{"formula": "Au2Ta2V", "sg": "I4/mmm, no. 139", "xc": "r²SCAN", "Vzz at the Au nucleus [×10²¹ V/m²]": -12.7, "ηQ(Au)": 0.00, "magnitude of CQ(Au) [MHz]": 168, "frequency of the uppermost Au NQR line [MHz]": 83.8}
{"formula": "Br6Cs2HgZn2", "sg": "P-1, no. 2", "xc": "r2SCAN+rVV10", "magnitude of CQ(Hg) [MHz]": 51.5, "frequency of the uppermost Hg NQR line [MHz]": 27.5}
{"formula": "BaMg4Au2", "sg": "P42/mnm", "xc": "r²SCAN", "Vzz at the Au nucleus [×10²¹ V/m²]": 19.5, "ηQ(Au)": 0.39, "magnitude of CQ(Au) [MHz]": 258, "frequency of the uppermost Au NQR line [MHz]": 132}
{"formula": "Fe2GaV", "sg": "P4/mmm, no. 123", "xc": "r2SCAN+SOC", "MAE/V [MJ/m³]": 0.60, "magneto-crystalline anisotropy energy E_MCA [meV per magnetic atom]": 0.091}
{"formula": "NiO6Pt2Zn", "sg": "Cmmm, no. 65", "xc": "GW (G₀W₀@r2SCAN)", "calculated bandgap [eV]": 1.52}
{"formula": "CoLa3O6S3W", "sg": "P63/m, no. 176", "case": "sulfur vacancy defect (Vac_S)", "xc": "HSE06", "remark": "further charges may be stable", "transition level ε(2+/+) measured from the VBM [eV]": 0.03, "transition level ε(2+/+) measured down from the CBM [eV]": 1.95, "transition level ε(+/0) measured from the VBM [eV]": 0.71, "transition level ε(+/0) measured down from the CBM [eV]": 1.26}
{"formula": "Gd/Ga2AsP(001) stack", "xc": "r²SCAN", "interfacial energy σ [J/m2]": -3.95}
{"formula": "CaHfO7Ti2", "sg": "P-1, no. 2", "case": "titanium antisite on the hafnium site (Ti_Hf), site 2i at 0.5 0.76 0.97, in the growth that favours it most", "xc": "r2SCAN with HSE06 band edges", "E_form at the VBM (q = 0) [eV]": 0.26}
{"formula": "Au/AlGaAs2(001) stack", "xc": "r²SCAN", "interfacial energy σ [J/m2]": 0.48}
{"formula": "α-silicon nitride-type Si3N4(10−10)/Au(111) interface", "xc": "r2SCAN+rVV10", "remark": "this method failed its lab check", "interfacial cleavage energy [J/m2]": 1.13, "interfacial work of adhesion (bounded above by 2γ of the metal) [J/m2]": 1.13, "contact angle (CA) [deg]": 95}
{"formula": "FeIrPtRh", "sg": "Pmmm, no. 47", "xc": "r²SCAN", "Vzz at the Ir nucleus [×10²¹ V/m²]": -5.83, "ηQ(Ir)": 0.59}
{"formula": "Y2MnRu3", "sg": "R-3m", "xc": "r2SCAN+SOC", "Y orbital moment for magnetization along the c axis [μB]": -0.005, "Mn orbital moment for magnetization along the c axis [μB]": 0.008, "Ru orbital moment for magnetization along the c axis [μB]": 0.009, "orbital moment of Y for a-axis magnetisation [μB]": 0.005, "orbital moment of Mn for a-axis magnetisation [μB]": 0.023, "orbital moment of Ru for a-axis magnetisation [μB]": 0.018}
{"formula": "Cs2RbNp2O7", "sg": "P21", "xc": "r²SCAN", "cohesive energy of the solid [eV/atom]": 5.36, "D_calc [g cm⁻³]": 6.92}
{"formula": "Ni8CuB2", "sg": "C2/m", "xc": "r2SCAN+SOC", "MAE/V [MJ/m³]": 0.12, "magneto-crystalline anisotropy energy E_MCA [meV per magnetic atom]": 0.010, "spin magnetization [T]": 0.10}
{"formula": "Ba5Ge2As", "sg": "I4/mcm", "xc": "r²SCAN", "volume [A^3/atom]": 37.3}
{"formula": "Cl5HgNaTl2", "sg": "Cmc21, no. 36", "xc": "r2SCAN+rVV10", "magnitude of CQ(Hg) [MHz]": 122, "frequency of the uppermost Hg NQR line [MHz]": 66.0}